Computed values

formula, space group, case, theory, remark, result
α-cristobalite SiO2(101) with 4.9 single silanols per nm², -, "O atom (in a molecule with no bond to the surface; bonded to C; one of 2 alike) of intact adsorbed RuCpEt(CO)2, coverage 0.61 per nm²", r2SCAN on r2SCAN+rVV10 geometries, -, "ground-state Bader charge of O -1.16 e; final-state Bader charge of O, including the core-hole charge -0.68 e; core-hole-induced increase in the adsorbate's Bader electron count (overestimates CT) 0.05; peak-to-peak variation of the initial-state oxygen 1s shift among like atoms 0.14 eV"
tantalum carbide, Fm-3m, Rh interstitial migration, PBEsol on r2SCAN geometries, not checked against measurements, "E_m (3D) 1.68 eV; formation energy of the highest transition state for Rh migration, referenced to bulk Rh 10.04 eV"
non-crystalline GeSe2, -, "one N2 molecule, at the bottleneck in one periodic cell, closest contact 2.90 Å between N of the gas and Se of the glass, opening centred 2.4 Å from the nearest atom of the undisturbed structure", PBE0-D3(BJ) on r2SCAN+rVV10 geometries, "not checked against measurements; a learned potential made the glass; the top is approximate, as no saddle converged", "activation energy for permeation, from the gas phase to the top of the easiest path through the glass 0.86 eV"
"In-Ga-Zn oxide (amorphous, 1:3:2 metal atomic ratio)", -, "O atom (bonded to 1 In, 1 Ga and 2 Zn; 3.49 Å from the defect) at interstitial H (charge -1; as H on metal; nearest metals Zn at 1.8 Å, In at 2.0 Å, Zn at 2.0 Å, Ga at 3.1 Å and Zn at 3.6 Å)", r²SCAN, such values missed their lab check; a learned potential made the glass; usually not the lowest form at this charge; includes a lasting rearrangement of the glass, NQCC C_Q for ¹⁷O 3.32 MHz; quadrupolar asymmetry parameter η_Q 0.58